CaPd2Ga3 (space group P6/mmm), Al substituting for Ga, 1 in 18 by HSE (remark: doubtful: it includes the strain energy of another functional's geometry) → ΔE_sub -0.2 eV
Ag4Hg3Sn2Se9 (space group P1), Cu substituting for Hg (site 1 of 3), 1 in 6 by HSE (remark: doubtful: it includes the strain energy of another functional's geometry) → ΔE_sub 0.5 eV
Bi6MoO12 (space group R-3), P substituting for O (next to 2 Bi), 1 in 24 by HSE (remark: doubtful: the cells may differ in a second way, such as a distortion that only some of them made, so their differences needn't come from the stated change) → ΔE_sub 4.7 eV
MgAl2O4 (space group Cmcm), Re substituting for Mg, 1 in 6 by SCAN+rVV10 (remark: doubtful: it includes the strain energy of another functional's geometry) → ΔE_sub 9.8 eV
beta-Ti3Au (space group Pm-3n), Cr-for-Au substitution, 1 in 8 by SevenNet-l3i5 (machine-learned potential) → ΔE_sub 1.4 eV
gallium aluminum phosphide (GaAl5P6) (space group P31m), Ge-for-P substitution (site 2 of 3), 1 in 18 by GGA-PBEsol → ΔE_sub 2.4 eV
MnCu2Ga intermetallic (space group P4/mmm), In-for-Ga substitution, 1 in 8 by r²SCAN → ΔE_sub 0.7 eV
BaWO4 (barium tungstate) (space group C2/c), Ge-for-W substitution, 1 in 4 by GGA-PBEsol → ΔE_sub 7.1 eV
NiAs-type barium monoxide (space group P63/mmc), Gd-for-Ba substitution, 1 in 18 by PET-OMat-S (machine-learned potential) → ΔE_sub -1.6 eV
Au5CuBi intermetallic (space group P4/mmm), Zn-for-Cu substitution, 1 in 4 by GGA-PBEsol → ΔE_sub -0.5 eV
cadmium zinc selenide (Cd3Zn4Se7) (space group R3), In-for-Cd substitution, 1 in 6 by GGA-PBEsol → ΔE_sub 1.0 eV
Al2O3 (aluminum oxide) (space group Pbcn), vanadium-for-Al substitution, 1 in 16 by r²SCAN → ΔE_sub 1.9 eV